First-principles data

ordered Ta0.5Nb0.5O (01-12) surface (R-3m, No. 166) by r²SCAN -> surface energy 1.74 J/m2
BF13SeOC2 (201) surface (P1, No. 1) by r2SCAN+D4 -> surface energy 0.07 J/m2
BePt5Rh2TiSi (100) surface (I4mm, No. 107) by r²SCAN -> surface energy 2.26 J/m2
ordered Sn0.5Ge0.25Si0.25 (001) surface (I-42d, No. 122) by r²SCAN (remark: may be polar) -> surface energy 0.90 J/m2
IrMo6Si (312) surface (Pm-3, No. 200) by GGA-PBEsol -> surface energy 3.20 J/m2
GaBeAsTe (210) surface (Pna21, No. 33) by r2SCAN+rVV10 -> surface energy 0.59 J/m2
AlCrB2O6 (010) surface (C2/m, No. 12) by r²SCAN -> surface energy 1.27 J/m2
AgLaCaSe2S (130) surface (Cmcm, No. 63) by r²SCAN -> surface energy 0.54 J/m2
AlGaMgO4 (210) surface (P4122, No. 91) by r²SCAN -> surface energy 1.85 J/m2
BeLiSb (11-20) surface (R3m, No. 160) by r2SCAN+rVV10 -> surface energy 0.88 J/m2
GaHg2RbO4 (110) surface (P42/n, No. 86) by r²SCAN -> surface energy 0.12 J/m2
Co3Mn2VGe3 (011) surface (Pnma, No. 62) by r²SCAN -> surface energy 1.70 J/m2